crystal	space group	case	functional	remark	total magnetic moment per cell [μ_B]	maximum spin magnetic moment on a single atom [μ_B]
β-TaNO	-	Mg_Ta defect, substitution level 1/8	r²SCAN	-	1	0.274
SrY2O4 (strontium yttrate)	#63	Na_Sr defect, 25% Na doping	MN15-L	-	1	0.182
SrBi2O4	#12	Pd_Bi defect (site 2 of 2), substitution level 1/8	optPBE-vdW	-	0.999	0.401
CaV2O5	#11	Co_Ca defect, substitution level 1/4	GGA-PBEsol	doubtful: it relaxed to a cell whose proportions differ from the given one's by over 8%	2.602	1.701